FeSi (iron monosilicide) in Fm$\bar{3}$m
functional: LAK
remark: not the ground state; doubtful: it includes the strain energy of another functional's geometry
formation energy: 0.70 eV/atom
lab value: FeSi (P213): formation enthalpy -76.9 kJ/mol (298 K)

In$_6$GeS in P$\bar{6}$m2
functional: SCAN
remark: doubtful: it includes the strain energy of another functional's geometry
formation energy: -0.01 eV/atom